First-principles data

crystal, case, functional, remark, "shift of the vacuum level from the unmodified surface, relative to the potential deep in the slab [eV]"
"initially bare monoclinic HfO2(-111), after adsorbing 0.8 HCl per nm²", 1.31 nm² cell, RPBE//r²SCAN+rVV10, -, 0.10
"Si(100)-(2×1) with one OH and one H on each dimer, all OH on the same side of the dimer row, after replacing 0.8 OH per nm² by Cl", lateral cell area of 1.18 nm², RPBE//r²SCAN+rVV10, r2SCAN+rVV10 missed its lab check on level shifts, 0.38
"α-quartz SiO2(0001) with 9.7 geminal silanols per nm², after adsorbing 5.6 HCl per nm²", 1.44 nm² cell, RPBE//r²SCAN+rVV10, -, 0.50